Computed values

DFT-HSE06 predicts that Cd substituting for Ca in CaTl2O4 [Cmcm] (1/6 substitution) has a substitution energy of 4.34 eV.